{"formula": "N on O's site near the interface of amorphous Al2O3 on amorphous InGa3Zn2O8", "case": "6.3 Å into the amorphous InGa3Zn2O8 from interface 1", "xc": "DFT-HSE06", "remark": "one site in one model; a metastable level; the glass itself may hold the carrier; includes a wider rearrangement of the stack; its depth differs with its charge; this method missed its lab check", "(+2/+1) charge transition level above the VBM of amorphous InGa₃Zn₂O₈ [eV]": 2.15}
{"formula": "C on O's site near the interface of amorphous HfO2 on amorphous InGa3Zn2O8", "case": "6.8 Å into the amorphous InGa3Zn2O8 from interface 2", "xc": "HISS", "remark": "one site in one model; one charge is only metastable; the glass itself may hold the carrier; includes a wider rearrangement of the stack; an unsure charge correction; its depth differs with its charge; the same calculation in HSE06 missed its lab check", "(+4/+3) charge transition level above the VBM of amorphous InGa₃Zn₂O₈ [eV]": 3.97}